First-principles data

compound & space group & system & method & result \\
\hline
YPdCu(130) & No. 63 & - & the study of adsorption in HSE06+D4 (starting from r2SCAN's structures) & energy change on carbon adsorption using the HSE06 hybrid functional with Grimme's D4 dispersion 2.96 eV; CH3 adsorption energy (HSE06+D4) 0.38 eV; HSE06+D4 adsorption energy difference ΔE_C* − ΔE_CH3* 2.58 eV \\
Cu2CdSiSe4(001) & No. 121 & - & the study of adsorption in HSE06+D4 (starting from r2SCAN's structures) & energy change on carbon adsorption using the HSE06 hybrid functional with Grimme's D4 dispersion 4.86 eV \\
MgPd5Te(001) & No. 123 & - & the study of adsorption in HSE06+D4 (starting from r2SCAN's structures) & energy change on carbon adsorption using the HSE06 hybrid functional with Grimme's D4 dispersion 1.59 eV; CH3 adsorption energy (HSE06+D4) 1.05 eV; HSE06+D4 adsorption energy difference ΔE_C* − ΔE_CH3* 0.54 eV \\
AlSb & F-43m & (110) surface & the study of adsorption in HSE06+D4 (starting from r2SCAN+rVV10's structures) & energy change on carbon adsorption using the HSE06 hybrid functional with Grimme's D4 dispersion 4.08 eV \\